{"compound": "tetragonal Au1 In7 Sr2", "space_group": "No. 99", "system": "neutral antisite indium on the strontium sublattice (InSr) (next to 4 Au and 12 In), 30-atom supercell, referenced to the pure elements", "method": "PBEsol", "formation energy [eV]": 2.30}
{"compound": "ZrCuAl", "space_group": "P-62m", "system": "(10-10) surface, 17.0 Å film", "method": "r²SCAN", "surface energy [J/m2]": 2.18}
{"compound": "tetragonal Al2 P1 Sb1", "space_group": "No. 122", "system": "(110) face, thickness t = 4.1 Å", "method": "r²SCAN", "electron affinity [eV]": 3.63}
{"compound": "cubic As3 Ti4", "space_group": "No. 220", "method": "HISS", "density of states within about 0.4 eV of the Fermi level [states/eV per atom]": 0.590}
{"compound": "NaCl-type MgSe", "system": "substitutional tin impurity at the selenium site (SnSe), site fraction 1/27", "method": "r2SCAN+D3(BJ)", "net spin moment of the cell [μB]": 2, "largest spin moment on one atom [μB]": 0.630}
{"compound": "HgZnSSe", "space_group": "Cm", "method": "vdW-DF-C09", "formation energy [eV/atom]": -0.46}
{"compound": "antiperovskite La₃AlN", "system": "substitutional germanium impurity at the aluminum site (GeAl), site fraction 1/8", "method": "r2SCAN+SOC", "substitution energy [eV]": -0.85}
{"compound": "tetragonal Al1 Pt1 Ru1 Ti1", "space_group": "No. 99", "system": "substitutional manganese impurity at the titanium site (MnTi), site fraction 1/8", "method": "PBEsol", "substitution energy [eV]": 1.10}
{"compound": "thortveitite-type In₂Si₂O₇", "system": "substitutional carbon impurity at the oxygen site (CO) (site 3 of 3), site fraction 1/28", "method": "HSE06", "remark": "doubtful: the cell isn't fully relaxed", "theoretical widest gap near the Fermi level [eV]": 2.627, "theoretical gap between filled and empty levels [eV]": 2.627, "net spin moment of the cell [μB]": 2, "largest spin moment on one atom [μB]": 0.956}
{"compound": "cubic Eu1 In1 Pt4", "space_group": "No. 216", "system": "substitutional potassium impurity at the europium site (KEu), site fraction 1/4", "method": "HSE06", "remark": "doubtful: it includes the strain energy of another functional's geometry", "substitution energy [eV]": 2.83}
{"compound": "orthorhombic As2 Nb1 Rh1", "space_group": "No. 62", "system": "substitutional cobalt impurity at the rhodium site (CoRh), site fraction 1/8", "method": "r²SCAN", "substitution energy [eV]": 0.86}
{"compound": "tetragonal Al4 Co3 Cu1", "space_group": "No. 123", "system": "substitutional cadmium impurity at the aluminum site (CdAl) (13-fold site), site fraction 1/16", "method": "LDA", "remark": "doubtful: it includes the strain energy of another functional's geometry", "substitution energy [eV]": 1.73}
{"compound": "tetragonal As1 Li2 S4 Tl1", "space_group": "No. 121", "system": "(100) face, thickness t = 9.9 Å", "method": "rev-vdW-DF2", "theoretical band gap [eV]": 1.67}
{"compound": "RuRh8", "space_group": "I4/mmm", "system": "(100) surface, 16.0 Å film", "method": "PET-OMat-S (machine-learned potential)", "surface energy [J/m2]": 2.36}
{"compound": "orthorhombic Ag1 Au1", "space_group": "No. 74", "method": "r²SCAN", "density of states within about 0.4 eV of the Fermi level [states/eV per atom]": 0.259}
{"compound": "cubic Hf1 Ir1 Pd1 Sc1", "space_group": "No. 216", "system": "(110) face, thickness t = 11.5 Å", "method": "r2SCAN+SOC", "density of states within about 0.2 eV of the Fermi level [states/eV per atom]": 0.559}